Computed values

r2SCAN molecular dynamics gives the recoil ejection of Hf from the surface of fluorinated monoclinic HfO2(001), with 7.6 bridging F per nm² (kick 50° from the outward normal at a random open azimuth to the Hf atom, which has 4 Hf-O and 2 Hf-F bonds to the surface and lies 1.13 Å below the highest atom, 1.06 nm² cell at 0 K, one trajectory after a recoil of 36.23 eV, the departing fragment being the kicked atoms with any ligands that hung on them, less any that have broken away) (remark: may be off, as the trajectory didn't conserve energy well) a sphere-projected magnetic moment of the leaving fragment at 117.59 fs of 0.00 Bohr magnetons, a sphere-projected magnetic moment of the leaving fragment at 152.63 fs of 0.00 Bohr magnetons and a sphere-projected magnetic moment of the leaving fragment at 193.41 fs of 0.00 Bohr magnetons.